First-principles data

Ca3AlSb3 (Pnma, orthorhombic) (600 K) was studied in r2SCAN+rVV10, where its lattice thermal conductivity equals 1.0 W m-1 K-1, its lattice contribution to thermal conductivity in the isotopically pure limit equals 1.0 W m-1 K-1, its lattice thermal conductivity κL for 100 nm grains equals 0.86 W m-1 K-1, its phonon thermal diffusivity Dph equals 0.72 mm²/s, its isochoric heat capacity per unit volume equals 1.40 MJ/(m³ K) and its heat-capacity-weighted mean anharmonic linewidth relative to frequency (%) equals 3.7.